| compound | system | method | remark | result |
|---|---|---|---|---|
| amorphous In2O3 | In atom (bonded to 6 O at 2.08 to 2.37 Å), defect-free, quenched sample 1 | LAK on r²SCAN geometries | such values missed their lab check, which had only other elements; a learned potential made the glass | C_Q(¹¹⁵In) -194 MHz |
| methylated amorphous SiO2 with 2.8 Si-CH3/nm² and 1.4 OH/nm² (model of SiOCH) | reaction C8H18O3P* + H2 → OctPO3H2 + H* at a full inhibitor layer of octylphosphonic acid (bound by OctPO3H2 + OH* → PC8H18O3* + H2O; 0.7 per nm²), surface cell area 1.45 nm² | r²SCAN+rVV10 | this method missed its lab check on layers' densities and losses; crowded by its periodic images; one patch of a glass that a learned potential made; the slab may have a lower form | ΔE‡ (from the adsorbed state) 1.52 eV; ETS relative to the separated reactants 1.42 eV |